crystal & space group & functional & sulfur adsorption energy calculated with the HSE06 hybrid functional [eV] \\
\hline
Y$_{2}$Se$_{3}$ (131) surface & C2/m & the study of adsorption in HSE06 (starting from r2SCAN's structures) & -0.11 \\